Computed values

At the HSE06 hybrid DFT level, a Ge substitutional on Cu (Ge_{Cu}) in infinite-layer SrCuO2 (1-in-8 replacement) shows a near-Fermi-level density of states (DOS, window half-width ≈ 0.4 eV) of 0.103 states/eV per atom.
At the DFT-LDA level, a (100)-oriented surface of MgNiSn2 (No. 65) (d_slab = 6.9 Å) (remark: doubtful: it includes the strain energy of another functional's geometry) shows a γ_surf of 0.93 J/m^2.
According to MACE-MPA-0 (machine-learned potential), Co2PdNi4 (No. 166) has a lowest zone-centre optic mode frequency (negative when imaginary) of 64.50 cm-1.
At the vdW-DF2 level, TaMn2B4 (Immm) shows a near-Fermi-level density of states (DOS, window half-width ≈ 0.2 eV) of 0.361 states/eV per atom, a spin polarization near the Fermi level of -6.55 % and a highest spin magnetic moment among all atomic sites of 1.801 μB.
According to TASK, ordered Rb0.5Li0.5Br (No. 129) has a m_e* of 0.43 mₑ.
According to HSE06 hybrid DFT, a (10-10)-oriented surface of TiTa6Nb2 (No. 164) (d_slab = 8.0 Å) has a near-Fermi-level density of states (DOS, window half-width ≈ 0.2 eV) of 1.051 states/eV per atom.
At the TM level, a (110)-oriented surface of YAuAgIn (No. 216) (d_slab = 7.3 Å) shows a near-Fermi-level density of states (DOS, window half-width ≈ 0.2 eV) of 0.668 states/eV per atom.
According to HSE12s, L12 PtNi3 has a near-Fermi-level density of states (DOS, window half-width ≈ 0.4 eV) of 0.301 states/eV per atom, a spin polarization near the Fermi level of -28.15 % and a highest spin magnetic moment among all atomic sites of 1.047 μB.
At the SevenNet-l3i5 (machine-learned potential) level, a (11-20)-oriented surface of LaSc2NO2 (No. 164) (d_slab = 6.4 Å) shows a γ_surf of 1.04 J/m^2.
According to GGA-PBEsol, P substituting for O (next to 1 Mg and 3 Ti) in karrooite (MgTi2O5) (Cmcm) (1 in 30) has a substitution energy of 7.72 eV.
At the GGA-PBEsol level, Fe substituting for Zn (site 2 of 2) in CaZn2O3 (P3m1) (1 in 8) shows a substitution energy of 1.37 eV.
At the r2SCAN meta-GGA level, a (10-10)-oriented surface of La3CoAl3Sn2 (No. 189) (d_slab = 19.2 Å) shows an E_vac − E_F of 3.14 eV.
At the HSE06 hybrid DFT level, a neutral S vacancy (site 4 of 4) in Zn7S4Se3 (Cm) (28-atom cell, from the pure elements) shows a ΔE_f of 3.96 eV.
At the r2SCAN meta-GGA level, ordered MgHf0.25Zr0.75RhGa (No. 215) shows a near-Fermi-level density of states (DOS, window half-width ≈ 0.4 eV) of 0.417 states/eV per atom and an energy relative to the composition-weighted average of MgHfRhGa and MgZrRhGa in their F-43m forms of -0.585 meV atom⁻¹.
At the r2SCAN meta-GGA level, a (010)-oriented surface of HfRh6Al5 (No. 65) (d_slab = 18.9 Å) shows a near-Fermi-level density of states (DOS, window half-width ≈ 0.2 eV) of 0.424 states/eV per atom.
At the r2SCAN+rVV10 level, PbZnO2 (No. 99) shows a formation energy from the elements of -1.27 eV/atom.
According to GGA-PBEsol, a neutral Ru vacancy (V_{Ru}) in Ru3Ge7 (No. 229) (40-atom host supercell) has a near-Fermi-level density of states (DOS, window half-width ≈ 0.4 eV) of 0.321 states/eV per atom.
At the AM05 level, HfZrTi4N6 (No. 8) shows a near-Fermi-level density of states (DOS, window half-width ≈ 0.4 eV) of 0.401 states/eV per atom.
According to r2SCAN meta-GGA, Zn2Se3O (No. 224) has a near-Fermi-level density of states (DOS, window half-width ≈ 0.4 eV) of 0.650 states/eV per atom.
At the TM level, a (101)-oriented surface of NaPoSe2 (No. 141) (d_slab = 10.7 Å) (remark: doubtful: it includes the strain energy of another functional's geometry) shows a γ_surf of 0.29 J/m^2.
At the HSE06 hybrid DFT level, a (100) slab of CaAgCuSi2 (approximately 8 Å thick, with Pd on the outermost Ag sites) shows a calculated bandgap energy of 0.00 eV.
According to r2SCAN meta-GGA, Rb2CdF4 (No. 139) has a cell volume per atom of 19.3 Å^3/atom.
At the OFR2 level, Ag substituting for In in MgAuIn (F-43m) (1 in 16) shows a near-Fermi-level density of states (DOS, window half-width ≈ 0.4 eV) of 0.424 states/eV per atom.
At the HSE06 hybrid DFT level, a (010)-oriented surface of RbH2OF (No. 62) (d_slab = 6.2 Å) shows a calculated bandgap energy of 6.76 eV.